{"compound": "orthorhombic InMgPd₆", "space_group": "Cmmm", "method": "vdW-DF3-opt2", "average volume per atom [Å^3/atom]": 16}